Simulation summary

TmAl3(BO3)4 (space group R32) by HSE06 (remark: 4f levels left out) => calculated E_g^dir 7.70 eV